gas-phase dissociation TeCl(NMe2)⁻ → TeCl⁻ + NMe2 by ωB97M-V//ωB97X-D3(BJ) (remark: not checked against measurements) => dissociation energy at 0 K 1.13 eV